Simulation summary

Crystal & Space group & Method & Electron effective mass [m₀] & measured \\
\hline
PtSrPoO6 & P312 & r2SCAN meta-GGA & 1.20 & - \\
TlGdPo2 & R-3m & r2SCAN+rVV10 & 1.00 & - \\
VTiY2O6 & P21/c & r2SCAN+U & 2.00 & - \\
UFr2Br6 & Fm-3m & r2SCAN+U & 10.00 & - \\
C10H10F3NO7 & P-1 & r2SCAN+rVV10 & 18.00 & - \\
RhCs2F6 & I4/mmm & r2SCAN meta-GGA & 13.00 & - \\
Na2SmBiS4 & P2/m & r2SCAN meta-GGA & 0.42 & - \\
NaKP3 & Fmmm & r2SCAN meta-GGA & 0.36 & - \\
RbK2Ag3Bi2 & R-3m & r2SCAN+rVV10 & 0.25 & - \\
HgK3Cs3Cl8 & R-3m & r2SCAN+rVV10 & 0.87 & - \\
CoBaO2Br & Cmcm & r2SCAN+U & 2.10 & - \\
Ba3Sb4Se9 & P21/c & r2SCAN+rVV10 & 0.54 & - \\
CdPbF6 & R-3 & r2SCAN meta-GGA & 0.64 & - \\
Al2CaBa2P4 & C2/m & r2SCAN+rVV10 & 0.36 & - \\
TbVO8Se2 & P21/m & r2SCAN meta-GGA & 2.70 & - \\
C24H42As2Br2Pd & P-1 & r2SCAN+rVV10 & 2.50 & - \\
AuCa6N3Br2 & P-3m1 & r2SCAN meta-GGA & 0.30 & - \\
HfSc3Na3O8 & R-3m & r2SCAN meta-GGA & 1.20 & - \\
TaTlSBr4 & C2 & r2SCAN+rVV10 & 1.50 & - \\
BaRuCl6 & C2/c & r2SCAN+rVV10 & 25.00 & - \\
Mn3Zn2O8 & P63mc & r2SCAN+U & 1.20 & - \\
ordered RaTe0.5Se0.5 & R-3m & r2SCAN+rVV10 & 0.42 & - \\
Al2KBr7 & P21/c & r2SCAN+rVV10 & 0.43 & - \\
zinc-blende ZnO & - & r2SCAN meta-GGA & 0.20 & ZnO (P63mc): electron mass = 0.27 m_e (mean value) \\
SnCa2S3 & P-3m1 & r2SCAN meta-GGA & 0.45 & - \\
FeLi4H6 & Im-3m & r2SCAN meta-GGA & 0.85 & - \\
UAgTl2Se4 & P2/m & r2SCAN+rVV10 & 3.80 & - \\
MgGeF4 & C2 & r2SCAN+rVV10 & 1.90 & - \\
SnBa3S4 & Pm-3m & r2SCAN+rVV10 & 0.26 & - \\
MgMnCm2O6 & P21/c & r2SCAN+U & 8.10 & - \\
CoCs5O2Te & P4/mmm & r2SCAN+rVV10 & 0.95 & - \\
CdAcPO & P4/nmm & r2SCAN meta-GGA & 0.32 & - \\